First-principles data

With r2SCAN+rVV10, we obtain for the reaction Hf(NMe2)4 → C8H23HfN4* + H* (by C-H scission; Hf(NMe2)4 = tetrakis(dimethylamido)hafnium) at a full inhibitor layer of ethanol (bound by EtOH → C2H5O* + ½ H2; 5.4 per nm²) on clean Co(0001) surface (1.47 nm² cell) (remark: an unconfirmed saddle; the inhibitors move aside, over an unknown barrier) a Bader partial charge on the reacting Co atom in the transition-state structure of 0.11 e, a Bader partial charge on the reacting C atom in the transition-state structure of 0.28 e and a Bader partial charge on the reacting H atom in the transition-state structure of -0.17 e.